Ga5AlN4P2 in P3, neutral P vacancy (next to 1 Al and 3 Ga), 36-atom cell, from the pure elements | MACE-MPA-0 (machine-learned potential) | defect formation energy: 1.71 eV
ordered PbS0.25Se0.5Te0.25 in C2/m, monoclinic | PBEsol (remark: without LO-TO splitting) | highest phonon wavenumber at q = 0 (without LO–TO splitting): 174 cm^-1
V3W3Ge2 in R32 | PBEsol | stiffness matrix element C33: 406.2 GPa | stiffness matrix element C44: 149.0 GPa | Poisson's ratio (Voigt–Reuss–Hill average): 0.269 | v_L (polycrystal): 5.812 km s⁻¹ | v_t (polycrystal): 3.269 km s⁻¹ | Debye temperature from elastic constants: 449.4 K
PdTl2Cl6 in Fm-3m, (110) surface, 13.7 Å film | rev-vdW-DF2 (remark: doubtful: it includes the strain energy of another functional's geometry) | surface energy per unit area: 0.20 J/m²
ScSbSe2Te in Cm, monoclinic, 2D sheet, 1 layer thick | rVV10 (remark: doubtful) | E_vac − E_VBM: 5.33 eV
USb in Pm-3m, (110) surface, 10.4 Å film | MGGAC | density of states within about 0.2 eV of the Fermi energy: 0.637 states/eV per atom | near-E_F spin polarization: 63.37 % | max. atomic spin moment m_s: 2.938 Bohr magnetons
YScSb2 in P-3m1 | r2SCAN+SOC (remark: doubtful) | density of states within about 0.4 eV of the Fermi energy: 0.188 states/eV per atom
Mo2Co3Si4 in Imm2 | optPBE-vdW | density of states within about 0.2 eV of the Fermi energy: 0.794 states/eV per atom
ordered Sc0.75Ga0.25N in C2/c, monoclinic | r²SCAN | avg. distance from Ga to its 6 NNs: 2.201 Å
YAgZrS4 in Imma, orthorhombic | HSE06 | calculated maximum gap around the Fermi energy: 1.468 eV | calculated highest occupied to lowest unoccupied eigenvalue gap: 1.468 eV
ordered InSb2O4Br0.5Cl0.5 in I4/mmm, tetragonal | SevenNet-l3i5 (machine-learned potential) | largest normal-mode wavenumber at the simulation cell's Brillouin-zone center: 516.3 cm^-1
Cr4Fe in C2/m, (100) surface, 11.5 Å film | PBEsol+DMFT | maximum long-time d-shell magnetic moment in the paramagnetic phase: 1.177 Bohr magnetons | max. instantaneous d moment: 2.425 Bohr magnetons | mass enhancement m*/m: 2.094
Sr4Cu3NiGe2Si2 in Fmm2, orthorhombic | PBEsol | mean atomic volume: 21.2 Å³ per atom
LaCuOTe (lanthanum copper oxytelluride) in P4/nmm, tetragonal, neutral V_O defect, 32-atom supercell, elemental reference states | SevenNet-0 (machine-learned potential) | defect formation energy: 5.46 eV
Mn8Fe3NiAs4 in P-43m, cubic | r²SCAN (remark: doubtful: it includes the strain energy of another functional's geometry) | ΔH_f: 0.05 eV/atom
Fe3Pt13 in Amm2, neutral Pt vacancy (site 4 of 7), 32-atom cell, Fe-rich | PBEsol | defect formation energy: 1.07 eV
Ga2AlPAs2 in Imm2, orthorhombic | HSE06 | a-axis length: 3.963 Å | b: 11.89 Å | cell length c: 5.601 Å | D_calc: 4.369 g/cm³ | avg. NN distance r_NN: 2.400 Å | minimum distance between any two atoms: 2.373 Å
TaMo in Pmmm, orthorhombic, (110)-oriented surface, 11.7 Å thin film | r2SCAN+SOC | density of states within about 0.2 eV of the Fermi energy: 0.705 states/eV per atom
YVSe4 in I41/a | LDA | ΔH_f: -0.92 eV/atom
SrPdZn in Pnma, orthorhombic | r2SCAN+D3(BJ) | ΔH_f: -0.56 eV/atom
MnFe5Ni6 in C2/m, monoclinic | MEAM (force field) | mean atomic volume: 11.5 Å³ per atom
Mg3NiO4 in Pm-3m | optPBE-vdW | max. atomic spin moment m_s: 1.273 Bohr magnetons
Ga4BAs4Sb in R3m, rhombohedral, (11-20)-oriented surface, 3.9 Å thin film | r²SCAN | avg. NN distance r_NN: 2.297 Å | slab thickness between the outermost nuclei: 3.131 Å | minimum distance between any two atoms: 1.985 Å
GaAl2N3 in Cc, monoclinic, (010)-oriented surface, 9.4 Å thin film | rev-vdW-DF2 | E_vac − E_VBM: 5.87 eV
CaO2 (calcium dioxide) in Pna21, orthorhombic | SCAN | calculated band gap E_g: 4.27 eV
BaGe7As3P9 in P1 | PBEsol | ΔH_f: -0.17 eV/atom
Mg2Zn3Te5 in I-4m2, (100) surface, 8.8 Å film | PBEsol | surface energy per unit area: 0.33 J/m²
NbW in P4/nmm, tetragonal, (001)-oriented surface, 12.9 Å thin film | PBEsol | density of states within about 0.2 eV of the Fermi energy: 1.159 states/eV per atom
Co2Pt in I4/mmm, tetragonal, neutral Pt_Co defect, 27 atoms/cell | PBEsol+DMFT | maximum long-time d-shell magnetic moment in the paramagnetic phase: 1.043 Bohr magnetons | max. instantaneous d moment: 1.713 Bohr magnetons
ordered GaSe0.75S0.25 in Pmn21, orthorhombic, neutral V_Ga defect (site 1 of 4), 32-atom supercell, elemental reference states | HSE06+D3(BJ) (remark: doubtful: it includes the strain energy of another functional's geometry) | defect formation energy: 3.10 eV
MnS2 (manganese disulphide) in R-3m, rhombohedral, 2D sheet, 2-layer slab | rMS-RPBEl | net magnetic moment μ: 0.99 μB/atom
Ba4TeSeH4 in Cmmm, orthorhombic | r²SCAN | incompressibility: 34 GPa